{"formula": "monoclinic LaTaO4", "case": "La on the Ta site", "xc": "r2SCAN with HSE06 band edges", "remark": "further charges may be stable", "ε(-/0) − E_v [eV]": 1.26, "E_c − ε(-/0) [eV]": 3.76, "ε(2-/-) − E_v [eV]": 1.39, "E_c − ε(2-/-) [eV]": 3.64}
{"formula": "beta-PtO2", "case": "vacancy on the O sublattice", "xc": "hybrid DFT (HSE06)", "remark": "further charges may be stable", "ε(0/+) − E_v [eV]": 0.20, "E_c − ε(0/+) [eV]": 1.84}
{"formula": "beta-Ga2O3", "sg": "C2/m", "case": "interstitial Ga", "xc": "PBE0", "ε(+/3+) − E_v [eV]": 3.96}
{"formula": "monoclinic HfO2", "sg": "P21/c", "case": "Ca on Hf's site next to a vacancy of O", "xc": "hybrid DFT (HSE06)", "ε(-/0) − E_v [eV]": 4.30, "E_c − ε(-/0) [eV]": 1.39, "ε(2-/-) − E_v [eV]": 4.93, "E_c − ε(2-/-) [eV]": 0.76}
{"formula": "C13H11ClCuN3", "sg": "Cmc21", "case": "O on Cl's site", "xc": "hybrid DFT (HSE06)", "remark": "further charges may be stable", "ε(-/0) − E_v [eV]": 2.06, "E_c − ε(-/0) [eV]": 0.41}
{"formula": "LuBiO3", "sg": "C2/c", "case": "interstitial H", "xc": "hybrid DFT (HSE06)", "ε(-/+) − E_v [eV]": 3.31, "E_c − ε(-/+) [eV]": 0.79}
{"formula": "TaRuAs", "sg": "F-43m", "case": "As vacancy", "xc": "hybrid DFT (HSE06)", "ε(0/+) − E_v [eV]": 0.78, "E_c − ε(0/+) [eV]": 0.55, "ε(-/0) − E_v [eV]": 0.88, "E_c − ε(-/0) [eV]": 0.45, "ε(2-/-) − E_v [eV]": 1.05, "E_c − ε(2-/-) [eV]": 0.28}
{"formula": "GaAs", "case": "C dopant on an As site", "observed": "GaAs (cubic, F-43m): defect level above the valence band = 26 meV (for C, 298 K, acceptor); GaAs (zincblende, F-43m): defect level above the valence band = 0.026 eV (for C, acceptor)", "xc": "r2SCAN with HSE06 band edges", "ε(-/0) − E_v [eV]": 0.03, "E_c − ε(-/0) [eV]": 1.32}